Calculated properties

crystal; case; functional; remark; result
InGaZnO₄ with an amorphous structure; "O atom (bonded to 2 In and 1 Ga; 3.21 Å from the defect) at an O vacancy (charge 0; the missing O was bonded to 1 In, 1 Ga and 1 Zn; nearest metals Zn at 1.7 Å, Ga at 1.7 Å, In at 2.5 Å, Ga at 2.6 Å and In at 2.9 Å)"; DFT-r2SCAN; "not checked against measurements; a learned potential made the glass; includes a lasting rearrangement of the glass; with the core hole its sign may differ"; "initial-state O 1s binding-energy shift (relative to its element's mean in the defect-free film) 0.03 eV; initial-state O 1s binding-energy shift (relative to the same atom without the defect) 0.10 eV"
an isolated pair of neutral Cr and Au atoms; lowest electronic state found, head-on collision, by centre-of-mass energy; scalar-relativistic Hartree-Fock; not checked against measurements; "distance of closest approach (at 1000 eV) 0.648 Å; distance of closest approach (at 3000 eV) 0.4659 Å"